| Formula | Case | Method | Remark | Result |
|---|---|---|---|---|
| TiO₂:Al (rutile, 2 Al_Ti + 1 V_O in 16 f.u.) | lowest arrangement found, (110) film at 0% biaxial strain, space group Cm, the ideal rutile cell's axes a ≤ b, single domain at 0 K and fixed strain | DFT (PBEsol) | the same calculation in r2SCAN+rVV10 missed its lab check; functionals disagree on whether it's polar; for one orientation of the dopants; the cell is polar, so this may be a frozen ferroelectric's response; undoped rutile TiO2 comes out much too soft | average static dielectric constant 172; out-of-plane static dielectric constant 160; static relative permittivity along the a axis 115; static κ along the b axis 115; zero-frequency relative permittivity for E ∥ c 287 |
| tetragonal (P42/nmc) ZrO2 with Al on 3.12% of the cation sites, Y on 3.12% of the cation sites and compensating vacancies on 1.56% of the O sites | stress-free, one quasi-random Zr30AlYO63 cell | DFT (PBEsol) | the same calculation in r2SCAN+rVV10 missed its lab check | ⟨ε^S⟩, static relative permittivity 44.0; smallest principal component of the clamped static dielectric tensor 21.3; middle eigenvalue of the static dielectric tensor at fixed strain 53.0; maximum principal static dielectric constant, strain-clamped 57.8 |
| Sr₃Ti₂O₇:Pb (Ruddlesden-Popper structure, 1 Pb in place of Sr per 2 f.u.) | stress-free, space group P1, the ideal Ruddlesden-Popper cell's axes a ≤ b, single domain at 0 K and fixed strain | DFT-LDA | the same calculation in r2SCAN+rVV10 missed its lab check; the cell is polar, so this may be a frozen ferroelectric's response | average static dielectric constant 104; static relative permittivity along the a axis 158; static κ along the b axis 115; zero-frequency relative permittivity for E ∥ c 40.1 |
| Sn-substituted Pca2₁ HfO₂, 6.25% of cation sites | (001) film at +2% biaxial strain, one quasi-random Hf30Sn2O64 cell | DFT (r2SCAN) | not checked against measurements | ⟨ε^S⟩, static relative permittivity 24.3; ε⊥ (static, normal to the film plane, fixed strain) 25.5; ⟨ε∞⟩ 4.67; static k value along the long a-axis at fixed strain 19.3; εb at fixed strain (static) 28.1; static k value along the polar c axis at fixed strain 25.5 |
| tetragonal (P42/nmc) HfO2 with Y on 12.5% of the cation sites, Ti on 6.25% of the cation sites and compensating vacancies on 3.12% of the O sites | stress-free, one quasi-random Hf26Y4Ti2O62 cell | DFT (r2SCAN) | the same calculation in r2SCAN+rVV10 missed its lab check; the tetragonal cell is distorted, and is tetragonal only on average | ⟨ε^S⟩, static relative permittivity 30.0; smallest principal component of the clamped static dielectric tensor 26.5; middle eigenvalue of the static dielectric tensor at fixed strain 28.8; maximum principal static dielectric constant, strain-clamped 34.7 |
| monoclinic (P21/c) HfO2 with Ca on 3.12% of the cation sites and compensating vacancies on 1.56% of the O sites | clamped to the polar phase's (001) plane at -2% biaxial strain, in its own lowest orientation, one quasi-random Hf31CaO63 cell | DFT (PBEsol) | not checked against measurements | ⟨ε^S⟩, static relative permittivity 17.2; clamped out-of-plane static dielectric constant with the long axis normal to the film and the 2-fold axis in-plane 14.9; ⟨ε∞⟩ 4.93; smallest principal component of the clamped static dielectric tensor 14.5; middle eigenvalue of the static dielectric tensor at fixed strain 18.1; maximum principal static dielectric constant, strain-clamped 18.9 |
| tetragonal (P42/nmc) ZrO2 with La on 6.25% of the cation sites, Ce on 3.12% of the cation sites and compensating vacancies on 1.56% of the O sites | stress-free, one quasi-random Zr29La2CeO63 cell | r²SCAN+rVV10 | this method missed its lab check | ⟨ε^S⟩, static relative permittivity 42.7; smallest principal component of the clamped static dielectric tensor 23.7; middle eigenvalue of the static dielectric tensor at fixed strain 49.4; maximum principal static dielectric constant, strain-clamped 55.0 |
| Sc/W co-substituted Pca2₁ Hf₀.₅Zr₀.₅O₂ (Sc on 6.25% of cation sites, W on 3.12% of cation sites) | stress-free, one quasi-random Zr15Hf14Sc2WO64 cell | hybrid DFT (HSE06) | - | ⟨ε^S⟩, static relative permittivity 23.5; static k value along the long a-axis at fixed strain 20.0; εb at fixed strain (static) 25.6; static k value along the polar c axis at fixed strain 25.0 |
| Zr-substituted perovskite SrTiO₃ (1 Zr on Ti sites per 4 formula units) | (001) film at +2% biaxial strain, space group P1, pseudocubic axes a ≤ b, single domain at 0 K and fixed strain | DFT-LDA | the same calculation in r2SCAN+rVV10 missed its lab check; for one orientation of the dopants; the cell is polar, so this may be a frozen ferroelectric's response; omits the quantum motion that keeps real SrTiO3 non-polar | average static dielectric constant 67.5; out-of-plane static dielectric constant 85.7; static relative permittivity along the a axis 56.0; static κ along the b axis 61.0; zero-frequency relative permittivity for E ∥ c 85.7 |
| polar Pca2₁ phase of ZrO₂ with 3.12 cat.% Mg and compensating vacancies on 1.56% of O sites | (111) film at 0% biaxial strain, one quasi-random Zr31MgO63 cell | DFT-LDA | not checked against measurements | ⟨ε^S⟩, static relative permittivity 24.6; ε⊥ (static, normal to the film plane, fixed strain) 25.1; ⟨ε∞⟩ 5.41; static k value along the long a-axis at fixed strain 21.0; εb at fixed strain (static) 26.3; static k value along the polar c axis at fixed strain 26.6 |
| tetragonal Hf₀.₅Zr₀.₅O₂:Y,Ta (P42/nmc, 6.25% Y and 6.25% Ta relative to all cations) | clamped to the polar phase's (001) plane at 0% biaxial strain, in its own lowest orientation, one quasi-random Hf14Zr14Y2Ta2O64 cell | r²SCAN+rVV10 | this method missed its lab check; linear only in small fields | ⟨ε^S⟩, static relative permittivity 64.0; out-of-plane static permittivity at fixed strain, fourfold axis in plane 95.7; smallest principal component of the clamped static dielectric tensor 19.4; middle eigenvalue of the static dielectric tensor at fixed strain 76.4; maximum principal static dielectric constant, strain-clamped 96.4 |
| gadolinium-doped HfO₂, monoclinic P21/c polymorph, 6.25% cation-site substitution, 1.56% of O sites vacant as compensation | clamped to the polar phase's (001) plane at +2% biaxial strain, in its own lowest orientation, one quasi-random Hf30Gd2O63 cell | DFT (r2SCAN) | not checked against measurements | ⟨ε^S⟩, static relative permittivity 17.6; static permittivity normal to the film at fixed strain, with its long axis in the film's plane and its twofold axis in the film's plane 19.7; ⟨ε∞⟩ 4.48; smallest principal component of the clamped static dielectric tensor 15.1; middle eigenvalue of the static dielectric tensor at fixed strain 17.8; maximum principal static dielectric constant, strain-clamped 19.8 |
| Hf₀.₅Zr₀.₅O₂ (monoclinic, P21/c) | clamped to the polar phase's (001) plane at 0% biaxial strain, in its own lowest orientation, one quasi-random Hf16Zr16O64 cell | DFT (r2SCAN) | not checked against measurements | ⟨ε^S⟩, static relative permittivity 18.9; clamped out-of-plane static dielectric constant with the long axis normal to the film and the 2-fold axis in-plane 15.8; ⟨ε∞⟩ 4.73; smallest principal component of the clamped static dielectric tensor 15.5; middle eigenvalue of the static dielectric tensor at fixed strain 20.4; maximum principal static dielectric constant, strain-clamped 21.0 |
| In/Nb co-substituted Pca2₁ HfO₂ (In on 12.5% of cation sites, Nb on 12.5% of cation sites) | stress-free, one quasi-random Hf24In4Nb4O64 cell | DFT (PBEsol) | - | ⟨ε^S⟩, static relative permittivity 24.6; static k value along the long a-axis at fixed strain 21.8; εb at fixed strain (static) 26.9; static k value along the polar c axis at fixed strain 24.9 |
| Zn-doped, O-deficient tetragonal ZrO₂ (P42/nmc) with Zn on 6.25% of cation sites and compensating vacancies on 3.12% of O sites | stress-free, one quasi-random Zr30Zn2O62 cell | r²SCAN+rVV10 | this method missed its lab check | ⟨ε^S⟩, static relative permittivity 40.4; smallest principal component of the clamped static dielectric tensor 20.4; middle eigenvalue of the static dielectric tensor at fixed strain 48.6; maximum principal static dielectric constant, strain-clamped 52.1 |
| rutile TiO2 with 2 Sc for Ti and 1 Mo for Ti in 8 formula units | lowest arrangement found, stress-free, space group Imm2, the ideal rutile cell's axes a ≤ b, single domain at 0 K and fixed strain | DFT (PBEsol) | the same calculation in r2SCAN+rVV10 missed its lab check; the cell is polar, so this may be a frozen ferroelectric's response; undoped rutile TiO2 comes out much too soft | average static dielectric constant 60.5; static relative permittivity along the a axis 62.7; static κ along the b axis 62.7; zero-frequency relative permittivity for E ∥ c 56.1 |
| tetragonal (P42/nmc) Hf₀.₅Zr₀.₅O₂ co-doped with Y on 12.5% and Ce on 6.25% of the cation sites, with compensating vacancies on 3.12% of the O sites | stress-free, one quasi-random Hf13Zr13Y4Ce2O62 cell | DFT-LDA | the same calculation in r2SCAN+rVV10 missed its lab check; the tetragonal cell is distorted, and is tetragonal only on average; nearer to cubic than to tetragonal | ⟨ε^S⟩, static relative permittivity 27.4; smallest principal component of the clamped static dielectric tensor 25.2; middle eigenvalue of the static dielectric tensor at fixed strain 28.3; maximum principal static dielectric constant, strain-clamped 28.8 |
| Y/F co-substituted tetragonal HfO₂ of space group P42/nmc, with Y on 12.5% of cation sites and F on 6.25% of anion sites | stress-free, one quasi-random Hf28Y4O60F4 cell | hybrid DFT (HSE06) | the same calculation in r2SCAN+rVV10 missed its lab check; the tetragonal cell is distorted, and is tetragonal only on average; linear only in small fields | ⟨ε^S⟩, static relative permittivity 42.9; smallest principal component of the clamped static dielectric tensor 21.4; middle eigenvalue of the static dielectric tensor at fixed strain 28.5; maximum principal static dielectric constant, strain-clamped 78.7 |
| (Sc, F) co-substituted perovskite SrHfO₃ (1 Sc on Hf sites and 1 F on O sites per 8 formula units) | lowest arrangement found, stress-free, space group P1, pseudocubic axes a ≤ b ≤ c, single domain at 0 K and fixed strain | r²SCAN+rVV10 with PBEsol's Born charges and ε∞ | this method missed its lab check | average static dielectric constant 25.6; static relative permittivity along the a axis 25.2; static κ along the b axis 26.4; zero-frequency relative permittivity for E ∥ c 25.2 |
| monoclinic (P21/c) ZrO2 with Y on 6.25% of the cation sites and compensating vacancies on 1.56% of the O sites | clamped to the polar phase's (001) plane at -3% biaxial strain, in its own lowest orientation, one quasi-random Zr30Y2O63 cell | r²SCAN+rVV10 | not checked against measurements | ⟨ε^S⟩, static relative permittivity 18.5; clamped out-of-plane static dielectric constant with the long axis normal to the film and the 2-fold axis in-plane 16.1; ⟨ε∞⟩ 4.80; smallest principal component of the clamped static dielectric tensor 15.9; middle eigenvalue of the static dielectric tensor at fixed strain 19.1; maximum principal static dielectric constant, strain-clamped 20.5 |
| rutile-type TiO₂ with 1 Be and 2 Ta substituted on the Ti sublattice per 16-formula-unit cell | lowest arrangement found, stress-free, space group Cm, the ideal rutile cell's axes a ≤ b, single domain at 0 K and fixed strain | DFT (PBEsol) | the same calculation in r2SCAN+rVV10 missed its lab check; the rutile cell is partly reconstructed; the rutile cell can't hold a distortion that may lower it; the cell is polar, so this may be a frozen ferroelectric's response; undoped rutile TiO2 comes out much too soft | average static dielectric constant 178; static relative permittivity along the a axis 112; static κ along the b axis 135; zero-frequency relative permittivity for E ∥ c 288 |
| monoclinic (P21/c) ZrO2 with Sc on 6.25% of the cation sites and compensating vacancies on 1.56% of the O sites | clamped to the polar phase's (111) plane at +2% biaxial strain, in its own lowest orientation, one quasi-random Zr30Sc2O63 cell | DFT (PBEsol) | not checked against measurements | ⟨ε^S⟩, static relative permittivity 21.8; ε⊥ at constant strain (long axis ≈55°, twofold axis ≈55° to the film normal, normal within the obtuse monoclinic angle) 22.4; ⟨ε∞⟩ 5.42; smallest principal component of the clamped static dielectric tensor 18.5; middle eigenvalue of the static dielectric tensor at fixed strain 23.1; maximum principal static dielectric constant, strain-clamped 23.7 |
| (Sc, Nb) co-doped monoclinic HfO₂ (P21/c) with 3.12% Sc and 3.12% Nb on the cation sites | stress-free, one quasi-random Hf30ScNbO64 cell | DFT (r2SCAN) | - | ⟨ε^S⟩, static relative permittivity 18.1; smallest principal component of the clamped static dielectric tensor 14.8; middle eigenvalue of the static dielectric tensor at fixed strain 18.8; maximum principal static dielectric constant, strain-clamped 20.6 |
| Ba/Ta co-substituted Pca2₁ Hf₀.₅Zr₀.₅O₂ (Ba on 6.25% of cation sites, Ta on 12.5% of cation sites) | stress-free, one quasi-random Hf13Zr13Ta4Ba2O64 cell | r²SCAN+rVV10 | - | ⟨ε^S⟩, static relative permittivity 25.4; static k value along the long a-axis at fixed strain 22.6; εb at fixed strain (static) 27.7; static k value along the polar c axis at fixed strain 25.9 |